Simulation summary

## gaseous Ru(iPr-amd)2, iPr-amd: N,N'-diisopropylacetamidinato
ωB97M(2)//PBE0-D3(BJ) results
E(BS singlet) − E(triplet): 34.6 kJ/mol

## transition state of the gas-phase reaction Hf(CH3O)(MeCp)2(CH3) + Si(OH)(NH2)3 → Hf(OSi(NH2)3)(CH3O)(MeCp)2 + CH4, singlet path; second reactant: a molecular model of a silanol on nitride; surface modeled: silicon nitride
ωB97X-D3(BJ) results
forming H–C bond length: 1.53 Å
MBO of the forming H–C bond: 0.32

## In2IrLa [No. 63], r2SCAN structure, axes a < c < b
LAK results
areal ballistic conductance for transport normal to the (111) plane: 0.404 ×10¹⁵ S/m²

## [VOF(OH)(H2O)3]⁺ + H⁺ + e⁻ = [VOF(H2O)4]⁺ (aqueous)
LC-ωPBE-D3(BJ)/SMD//B3LYP-D4 with no outer waters results
remark: the same calculation in ωB97M-V/SMD missed its lab check; the method's mean absolute error on like measurements is 0.44 V
standard redox potential (vs. SHE): 1.47 V